DFT results

ordered Mg₀.₂₅Zn₀.₇₅Ge₀.₅Si₀.₅O₃ (P1) | vdW-DF-C09 (remark: doubtful: it includes the strain energy of another functional's geometry) | formation energy -2.24 eV per atom
ScPt₂Zn (P4/mmm) | PET-OMAD-S (machine-learned potential) | formation energy -0.95 eV per atom